First-principles data

Ba2NaLiTe2F2 in P-4m2 by DFT-HSE06 => volume 26.3 Å³/atom
TiV₂N in P4/nmm by DFT-r2SCAN => volume 11.6 Å³/atom